Calculated properties

CeKTe₂ (R3̄m) | r²SCAN+rVV10 | K 3p orbital occupancy per atom: 6.0 | K 3p-band center vs. VBM (occupied states): -14.18 eV | Ce 5d orbital occupancy per atom: 1.8 | Ce 4f orbital occupancy per atom: 1.2 | Ce 4f-band center vs. VBM (occupied states): -0.16 eV | Te 5s orbital occupancy per atom: 1.7
τ-Ni₂₀Ti₃B₆ | r2SCAN meta-GGA | nearest-neighbour bond length d(Ni–B): 2.05 Å | nearest-neighbour bond length d(Ti–Ni): 2.40 Å